## AlNbO$_{4}$(001) contacted by α-W(110)
r²SCAN+rVV10 with HSE06 band edges results
remark: this method failed a lab check: a barrier's change between two metals on one substrate
electron barrier height: 0.789 eV
hole barrier height: 4.33 eV